r2SCAN run on the hcp Ru(0001) / 12.3 F atoms per nm² / hcp Ru(0001) junction, listed from the bottom up, close-packed rows parallel (remark: an idealized interface) finished: areal Bader charge density of the F = -8.2 e/nm²